First-principles data

Q: What does PET-MAD-S 1.6+D3(BJ) (machine-learned potential) give for Cd4ZnSe2Te3 (space group R3m)?
A: The min. optical phonon freq. at Γ (imag. as negative) is 20.63 cm-1, the average κL at 300 K is 3.180 W/mK, the basal-plane (⊥ c) lattice thermal conductivity at T = 300 K is 3.461 W/mK and the average κL at 300 K (isotopically pure) is 3.222 W/mK.